Calculated properties

At the r2SCAN+rVV10 level, WMoTe2Se2 (P-6m2) (at 600 K) shows a median free path of the heat carriers of 47 nm, a median group velocity v<sub>g</sub> of the heat carriers of 2.4 km s⁻¹ and a thermal-conductivity-weighted median phonon lifetime of 18 ps. At the r²SCAN level, Zr<sub>2</sub>RuPdSb<sub>2</sub> (I-42d, #122) (at 600 kelvin) shows a median free path of the heat carriers of 25 nm, a median group velocity v<sub>g</sub> of the heat carriers of 2.6 km s⁻¹ and a thermal-conductivity-weighted median phonon lifetime of 8.7 ps. According to r2SCAN+rVV10, GaAlSb<sub>2</sub> (I-42d, #122) (at 600 kelvin) has a median free path of the heat carriers of 560 nm, a median group velocity v<sub>g</sub> of the heat carriers of 2.4 km s⁻¹ and a thermal-conductivity-weighted median phonon lifetime of 200 ps. According to r²SCAN, Cu<sub>2</sub>SiSeS<sub>2</sub> (Imm2, #44) (at 300 kelvin) has a median free path of the heat carriers of 150 nm, a median group velocity v<sub>g</sub> of the heat carriers of 2.6 km s⁻¹ and a thermal-conductivity-weighted median phonon lifetime of 43 ps. According to r²SCAN, Zn<sub>2</sub>ZrF<sub>8</sub> (C2/m, #12) (at 300 kelvin) has a median free path of the heat carriers of 8.8 nm, a median group velocity v<sub>g</sub> of the heat carriers of 2.3 km s⁻¹ and a thermal-conductivity-weighted median phonon lifetime of 3.0 ps. According to r²SCAN, y-Y<sub>2</sub>Si<sub>2</sub>O<sub>7</sub> (at 300 kelvin) has a median free path of the heat carriers of 54 nm, a median group velocity v<sub>g</sub> of the heat carriers of 3.6 km s⁻¹ and a thermal-conductivity-weighted median phonon lifetime of 12 ps. According to r²SCAN, AgCrSnSe4 (Imma) (at 300 K) has a median free path of the heat carriers of 83 nm, a median group velocity v<sub>g</sub> of the heat carriers of 1.9 km s⁻¹ and a thermal-conductivity-weighted median phonon lifetime of 34 ps. According to r2SCAN+rVV10, PdGeO<sub>4</sub> (C2/m, #12) (at 300 kelvin) has a median free path of the heat carriers of 100 nm, a median group velocity v<sub>g</sub> of the heat carriers of 4.7 km s⁻¹ and a thermal-conductivity-weighted median phonon lifetime of 20 ps.